We ran HISS on a Si vacancy near the interface of nitrided SiO2 on the polar faces of 4H-SiC (3.2 Å into the 4H-SiC from interface 1, the Si face, (0001), of 4H-SiC against nitrided SiO2, at a site bonded to 4 C, Fermi level at the VBM of 4H-SiC, against Si) (remark: one site in one model; not checked against measurements) and found that its formation energy (q = -1) is 9.51 eV, its formation energy (q = -2) is 12.09 eV, its formation energy (q = -3) is 15.24 eV and its formation energy (q = -4) is 18.95 eV. When a Zn atom (bonded to 4 O; 3.90 Å from the defect) at an O vacancy holding one H (charge +1; as H on metal; the missing O was bonded to 2 Ga and 1 Zn; nearest metals Ga at 1.7 Å, Zn at 2.1 Å, Ga at 2.4 Å, Zn at 3.5 Å and Zn at 3.6 Å) in amorphous In-Ga-Zn oxide (In:Ga:Zn = 1:1:2) is calculated with HSE06 on r²SCAN geometries (remark: such values missed their lab check; a learned potential made the glass), the ⁶⁷Zn quadrupolar coupling constant C_Q is -15.6 MHz. We ran ωB97M-V//ωB97X-D3(BJ) on the gas-phase insertion MoO2Br2 + SiHCl → MoO2(SiHBrCl)Br (remark: this method missed its lab check on activation energies) and found that its singlet TS enthalpy at 298 K with respect to the isolated reactants (step 2 of 2) is -146.6 kJ mol⁻¹. When atomic carbon adsorbed on the (111) surface of Rh in Fm-3m (unreconstructed stepped (332) surface, 12.3 Å wide terraces, close-packed B steps with triangular microfacets, one C at the terrace center every 8.0 Å parallel to the step, each bound to 1 terrace Rh) is calculated with PBEsol (remark: not checked against measurements; on a coarse k-mesh; may be a saddle), the relative energy (lowest-energy mid-terrace site set to zero) is 2.29 eV. We ran RPBE//rev-vdW-DF2 on the reaction of adsorbed N$_{2}$H$_{4}$ with adsorbed I to give adsorbed NH$_{2}$NH and adsorbed HI on Mo(110) pre-covered with 5.3 I atoms per nm² (periodic surface cell of 1.12 square nanometres) (remark: the barrier may be too high, as the path starts above the reactants' lowest state) and found that its E$_{a}$ of the reverse step, with the products adsorbed apart as the reference is 0.53 eV and its transition-state destabilisation relative to the clean surface, both energies referenced to the gas (positive = less stable) is 1.03 eV. We ran PBEsol on HSE06 geometries on a nearest-neighbor Fe$_\text{Ga}$–Al$_\text{Ga}$ pair in beta-Ga$_{2}$O$_{3}$ in C2/m (charge 0, spin 5/2, on the Ga site with 6 O at a mean 2.00 Å and the Ga site with 6 O at a mean 2.00 Å, about C1 symmetry, nucleus: Ga with 4 O at 1.83 to 1.86 Å, 3.3 Å from the atom with the most spin) (remark: the isotropic part lacks core polarization) and found that its isotropic hyperfine parameter a(⁶⁹Ga) is 9.05 MHz and its Ga-69 dipolar hyperfine constant A$_{dip}$ (A∥ = A$_{iso}$ + 2A_dip) is 0.91 MHz. We ran r²SCAN+rVV10 on cerium-doped HfO$_{2}$ in the polar Pca2_1 phase, Ce on 12.5% of cation sites (Hf$_{28}$Ce$_{4}$O$_{64}$ SQS supercell, one configuration, matched to the polar phase's (001) plane at +2% biaxial strain, own lowest-energy orientation) and found that its average volume per cation is 34.88 Å³ and its mean biaxial stress (tension positive) is 5.9 GPa. We ran BEEF-vdW on rev-vdW-DF2 geometries on an ordered monolayer of the phosphonic acid C12H27O3P (R-PO(OH)2 → RPO3H* + H*, R = dodecyl, H* on a surface anion) on bare tetragonal SrTiO3(001), SrO-ended (remark: not checked against measurements; a small difference, which magnifies errors; at one density or more, protons moved, so the layer isn't quite the equation's product; at one density or more, includes a rearrangement of the surface) and found that its reaction energy per additional molecule as coverage goes from 2.20 to 3.30 nm⁻² (negative if favourable) is -3.5 eV and its reaction energy per additional molecule as coverage goes from 3.30 to 4.95 nm⁻² (negative if favourable) is -1.6 eV. We ran r2SCAN on F-doped MgZnO$_{2}$ (Pmc2₁), 6.25% F_O, 2.6×10²¹ cm⁻³ (ordered alloy, periodic array of neutral dopants, site beside 2 Mg and 2 Zn, at the undoped r2SCAN lattice, site symmetry m, no spin-orbit coupling) (remark: not checked against measurements; another form is close in energy, and other methods may prefer it) and found that its penetration of the Fermi level into the rigid conduction band of the undoped host filled with as many electrons is 1.563 eV and its density of states at E$_{F}$ with the host bands unperturbed and E$_{F}$ shifted to give the same electron concentration is 3.4e+21 per eV per cm³. We ran HSE06 on r²SCAN+rVV10 geometries on TiO$_{2}$ (anatase, 16 f.u.) with B on 1 of the Ti sites and 1 H in interstitial positions (minimum-energy configuration among those examined, at zero applied stress) (remark: the same calculation in r2SCAN+rVV10 missed its lab check; the rutile cell can't hold a distortion that may lower it; these methods wrongly put other TiO2 phases below rutile) and found that its E$_{rel}$ (rutile reference) is -61.5 meV per formula unit. We ran LAK on r²SCAN geometries on a Zn atom (bonded to 4 O; 2.02 Å from the defect) at an O vacancy (charge +2; the missing O was bonded to 1 Ga and 2 Zn; nearest metals Zn at 2.0 Å, Ga at 2.4 Å, Zn at 2.7 Å, Zn at 2.8 Å and Ga at 3.3 Å) in amorphous multicomponent oxide with In, Ga and Zn cations in a mole ratio of 2:1:3 (remark: such values missed their lab check; a learned potential made the glass; includes a lasting rearrangement of the glass) and found that its ⁶⁷Zn quadrupolar coupling constant C_Q is 27.0 MHz. We ran ωB97M(2) with measured sublimation enthalpies on WCl$_{6}$(g) + 6 HI(g) → W(s) + 3 I2(g) + 6 HCl(g) (remark: the same calculation in ωB97M-V missed its lab check) and found that its ΔH$_{rxn}$(298 K) is 0.83 eV.